First-principles data

| Crystal | Symmetry | Case | Theory | Remark | Result |
|---|---|---|---|---|---|
| Al2O3 on In0.5Ga0.5As(001) (As-term.) | - | As atom (bonded to 1 Ga at 2.42 Å, 1 Al at 2.57 Å and 1 In at 2.69 Å; 4.2 Å from the defect's centre; 0.6 Å into the In0.5Ga0.5As from the interface) at an As dangling bond (backed by one As, one Ga and one In) with O in place of the As (charge -2; 1.6 Å into the In0.5Ga0.5As from the interface) in a stack | HSE06 ΔSCF | atoms' shifts narrowly missed their lab check; one small model of the interface; the alloy is an ordered stand-in; includes a wider rearrangement of the stack | As 3d binding energy shift referenced to the average in the interior of defect-free In0.5Ga0.5As -1.02 eV |
| Al2O3 on GaAs(001) (As-term.) | - | As atom (bonded to 2 Ga at 2.43 to 2.48 Å and 1 Al at 2.65 Å; 0.0 Å from the defect's centre; 0.5 Å into the GaAs from the interface) at an As dangling bond (backed by two Ga) (charge -1; 0.5 Å into the GaAs from the interface) in a stack | PBEsol ΔSCF on HSE06 geometries | atoms' shifts narrowly missed their lab check; one small model of the interface | As 3d core-level shift (CLS) referenced to the same atom in the defect-free cell -1.01 eV; initial-state component of the As 3d CLS vs. the same atom in the defect-free cell -0.75 eV; ΔEB^final(As 3d), screening term only, vs. the same atom without the defect -0.26 eV |
| zinc-blende GaAs | F-43m | Se on As's site next to Zn on Ga's site, charge 0, atom: As with 1 Zn at 2.42 Å and 3 Ga at 2.43 to 2.44 Å, 2.4 Å from the defect | PBEsol ΔSCF on r2SCAN geometries | such values missed their lab check; one k-point can split like atoms by about 0.3 eV | change in arsenic 3d binding energy from its perfect-crystal value -0.23 eV |
| CuAu-I ordered InGaAs2 | P-4m2 | Zn on Ga's site next to a vacancy of As, In and Ga in alternate (001) planes (the real alloy is mostly random), charge 0, atom: As with 1 Zn at 2.39 Å, 1 Ga at 2.45 Å and 2 In at 2.61 Å, 2.4 Å from the defect | r2SCAN ΔSCF | such values missed their lab check; one k-point can split like atoms by about 0.3 eV | change in arsenic 3d binding energy from its perfect-crystal value -0.24 eV; As 3d BE shift due to initial-state effects, relative to the perfect lattice -0.28 eV; final-state relaxation contribution to the As 3d BE shift from the perfect-lattice value 0.04 eV |
| cubic BAs | - | (V_B–Si_As) defect complex, charge -2, atom: As with 3 B at 2.06 to 2.10 Å, 2.0 Å from the defect | HSE06 ΔSCF on r2SCAN geometries | such values missed their lab check; one k-point can split like atoms by about 0.3 eV | change in arsenic 3d binding energy from its perfect-crystal value -2.05 eV |